DFT (PBEsol) run on RbKTlFeO4 (I-4) (remark: not the ground state) finished: enthalpy of mixing ΔH_mix from the I4̄ end members K₂TlFeO₄ and Rb₂TlFeO₄ = 8.096 meV per atom